DFT results

At the r2SCAN level, a (110)-oriented MoUC₂ surface (Pnma, #62) shows a WF of 3.5 eV.
According to HSE06, Ca₃AsN (Pnma, #62) has a computed smallest direct band-gap energy E_g,dir of 1.70 eV and a bandgap calculated with spin–orbit coupling (SOC) of 1.66 eV.
At the r2SCAN level, a (112)-oriented orthorhombic AlPdY surface shows a surface energy γ of 1.4 J m⁻².
According to r2SCAN, SnAlCuSe₄ (I4̄, #82) has an enthalpy of formation of -0.6 eV/atom.
At the r2SCAN level, a (110)-oriented Au₂TiMg surface (Fm3̄m, #225) shows a surface energy γ of 1.3 J m⁻².
According to r2SCAN, CuYBaSe₃ (Cmcm, #63) has a mean atomic volume of 26 Å^3/atom.
At the r2SCAN+rVV10 level, AlGa₂AsTe₃ (Pc, #7) shows a bulk elastic modulus of 44 GPa.
According to r2SCAN, Ba₄As₃ (I4̄3d, #220) has an enthalpy of formation of -1.3 eV/atom.
At the PBEsol level, a (013)-oriented AlCo₂Pr₂ surface (Immm, #71) (no spin) shows a WF of 3.2 eV.
According to r2SCAN, against HSE06's band edges, the point defect Niᵢ in BaGe₂O₅ (barium digermanate) (Cmce, #64) has a depth of the defect's deepest level from the nearer band edge of 1.89 eV.
At the r2SCAN level, a (112̄)-oriented Cu₂P₇ surface (C2/m, #12) shows a surface energy γ of 0.6 J m⁻².
At the r2SCAN level, interstitial Si in Hf3AlC2 MAX phase (P63/mmc) shows an E_bind (single Si interstitial) of 0.86 eV, an effective volume of one added silicon atom of 2.1 Å3 and a Δμ_tot of the cell upon incorporation of a single Si atom of 0.00 Bohr magnetons.
At the r2SCAN+rVV10 level, K₆OTe₂ (P3̄m1, #164) shows an enthalpy of formation of -1.2 eV/atom.
According to r2SCAN, the (10-12) surface of BaCuP (P63/mmc) has a surface energy γ of 0.6 J m⁻².
At the r2SCAN+rVV10 level, Hf₂O (P3̄1m, #162) shows a magnetization M of 0.0 μ_B/atom.
According to r2SCAN, Sc₃BiS₆ (Pnma, #62) has an enthalpy of formation of -1.7 eV/atom.
According to r2SCAN, NbB3 (C2/c) (face: (1 1 5)) has an average surface energy of the equilibrium crystal shape of 2.05 J m⁻², a dominant facet family's share of the equilibrium crystal shape (ECS) area of 33 %, a particle flatness (Wulff model) of 1.68, a Wulff shape elongation of 1.06, a sphericity (Wulff construction) of 0.88 and a formation energy E_f of 5 nm NPs of -0.366 eV/atom.
According to r2SCAN, PtGeS (Pca2₁, #29) has an enthalpy of formation of -0.7 eV/atom.
According to r2SCAN, body-centered cubic silver orthophosphate has a high-frequency dielectric constant ε_∞ (r2SCAN) of 4.05.
According to r2SCAN, a (203̄)-oriented Co₅Fe₂ surface (C2/m, #12) has a WF of 4.8 eV.
At the r2SCAN level, Ca₂Ta₂O₇ (calcium pyrotantalate) (P2₁, #4) shows an enthalpy of formation of -3.3 eV/atom.
According to r2SCAN, RuAlO₄ (P2₁/c, #14) has a bulk elastic modulus of 235 GPa.
At the r2SCAN+rVV10 level, NbTe4 (P4/mcc) shows a Wulff shape elongation of 1.57, a particle flatness (Wulff model) of 1, a dominant facet family's share of the equilibrium crystal shape (ECS) area of 36 %, an average surface energy of the equilibrium crystal shape of 0.33 J m⁻², a formation energy E_f of 5 nm NPs of -0.288 eV/atom and a sphericity (Wulff construction) of 0.93.
At the r2SCAN level, a (301)-oriented ReNb₂B₂ surface (P4/mbm, #127) shows a surface energy γ of 3.4 J m⁻².